Calculated properties

one-shot HSE06 on r2SCAN+rVV10 orbitals and geometries run on substrate-free ZrO₂ film 6 cation layers thick, cut parallel to the (001) plane of the monoclinic P21/c crystal, 2×1 surface cell, unpassivated surfaces, 1 La_Zr and 1 F_O co-doping per 54 Å² supercell, dopants in the next-to-outermost cation layer (remark: not checked against measurements) finished: La solution energy with hexagonal La₂O₃ and HF as sources and monoclinic ZrO₂ and H₂O as sinks = -1.051 eV per La
r2SCAN on r2SCAN+rVV10 geometries run on substrate-free Hf₀.₅Zr₀.₅O₂ film 6 cation layers thick, cut parallel to the (1̄11) plane of the monoclinic P21/c crystal, Hf and Zr in alternate planes, bare, doped with 1 La for Hf and 1 F for O per 44 Å² cell, dopants in the outermost cation layer (remark: not checked against measurements) finished: La solution energy with hexagonal La₂O₃ and HF as sources and monoclinic HfO₂ and H₂O as sinks = -2.357 eV per La, change in vacuum-level offset upon doping (face nearer the dopants minus far face) = -0.91 eV